DFT results

Calculations on the gas-phase dissociative ionization e⁻ + GeCl3(OSiMe3) → GeCl3⁺ + OSiMe3 + 2 e⁻ with ωB97M-V//ωB97X-D3(BJ) (remark: not checked against measurements) yield a reaction threshold energy from thermochemistry at 0 K of 12.88 eV.
With B2GP-PLYP-D3(BJ)//ωB97X-D3(BJ), we obtain for the gas-phase dissociative ionization e⁻ + MoCpCl(CO) → MoCl(CO) + Cp⁺ + 2 e⁻ (remark: not checked against measurements) a reaction threshold energy from thermochemistry at 0 K of 12.29 eV.
Calculations on dissociative electron capture by gaseous PdO2 to give PdO + O⁻ with ωB97M-V//ωB97X-D3(BJ) (remark: not checked against measurements; a ground state's spin is unsure; spin-contaminated) yield a reaction threshold energy from thermochemistry at 0 K of 0.82 eV.
With CCSD(T)//ωB97X-D3(BJ), we obtain for the gas-phase reaction e + SnClBr2 → SnBr2 + Cl⁺ + 2e (remark: not checked against measurements) a reaction threshold energy from thermochemistry at 0 K of 14.77 eV.